First-principles data

amorphous SiO2 with 4.1 OH per nm², etch step (*O)2SiF(OH) + H2O(g) → (*O)SiF(OH)2 + *OH (H2O breaking the Si-O back bond), at a site where one Si atom starts bonded to F at 1.59, O at 1.59, O at 1.61, O at 1.63 Å, 1.45 nm² cell / transition-state theory on HSE06-D3(BJ)//r²SCAN+rVV10 (remark: r2SCAN+rVV10 missed its lab check on barriers; one patch of a glass that a learned potential made; one site of one small amorphous model; the reference surface relaxed to a lower form; the surface is metastable, as it has a lower form) / log10 of the rate per vacant site in s⁻¹ for barrier crossing from the gas phase, 1 Torr and 250 °C -5.5 / log10 of the rate per vacant site in s⁻¹ for barrier crossing from the gas phase, 1 Torr and 600 °C -2.5 / log10 of the rate constant (s⁻¹) from the adsorbed state at 25 °C -11.7 / log10 of the rate constant (s⁻¹) from the adsorbed state at 250 °C -1.6 / log10 of the rate constant (s⁻¹) from the adsorbed state at 600 °C 3.8
a free-standing (001) film of 3 cation layers cut from polar orthorhombic (Pca21) HfO2, polar axis c, with 2 H2O taken up on each face and 1 × (H⁺ taken off on the positive face and H⁺ added on the negative face) per 26 Å² cell / one-shot HSE06 on r²SCAN+rVV10 orbitals and geometries (remark: not checked against measurements) / surface energy per unit area (mean of both faces, relative to the crystal and free H2O at 0 K) -0.10 J m⁻² / ΔE vs. bulk m-phase (P21/c) and free H2O at 0 K 19.7 meV per cation / bulk energy difference ΔE, parent phase minus monoclinic (P21/c) phase 71.9 meV per cation / ΔE per cell for H2O uptake by the bare film (ΔE < 0 is favorable) -7.758 eV